PBE0-D3(BJ)//ωB97X-D3(BJ) predicts that gaseous SnClI (name: chloroiodotin) (remark: not checked against measurements; probably a little low, as the bonds to iodine come out too short) has a vertical electron affinity of 1.52 eV and an anion VDE of 1.83 eV.

PBE0-D3(BJ)//ωB97X-D3(BJ) predicts that gaseous GeBrI (name: bromoiodogermylene) (remark: not checked against measurements; probably a little low, as the bonds to iodine come out too short) has a vertical electron affinity of 1.52 eV and an anion VDE of 1.89 eV.